Computed values

| formula | symmetry | functional | remark | highest zone-center phonon frequency [cm⁻¹] |
|---|---|---|---|---|
| Zn2Pb3S5 | C2/m | MACE-MPA-0 (machine-learned potential) | without LO-TO splitting | 314 |